Simulation summary

crystal; space group; theory; remark; calculated band gap [eV]
CaEu2AsCl3; P4/mmm; r2SCAN+rVV10; -; 0.00
tetragonal Rh2CuAl4; #123; DFT-r2SCAN; -; 0.00
tetragonal ZrPt6In; #123; DFT-r2SCAN; -; 0.00
triclinic C26H26BrN3O3; #1; DFT-HSE06; -; 3.16
triclinic Ge(IO3)4; #2; DFT-HSE06; -; 4.30
hexagonal In3Te; #194; r2SCAN+rVV10; -; 0.00
rhombohedral La2MgAlO6; #148; DFT-HSE06; -; 0.00
rhombohedral Mg2NiWO6; #146; r2SCAN+U; -; 3.26
triclinic C13H21Cl2Ir; #2; r2SCAN+rVV10; -; 2.79
monoclinic C13H8BrNOS; #4; DFT-HSE06; -; 3.37
monoclinic Ce4RhBr5; #12; DFT-HSE06; -; 0.00
monoclinic C15H7NO3; #4; DFT-HSE06; -; 2.12
monoclinic Tl2Tb2HfS6; #12; DFT-HSE06; 4f levels left out; 2.17
Ca2Hf3S8; C2/m; DFT-HSE06; -; 2.45
monoclinic Tl3Tm2BiSe6; #12; r2SCAN+rVV10; 4f levels left out; 0.85
hexagonal ScIr3B4; #176; DFT-r2SCAN; -; 0.00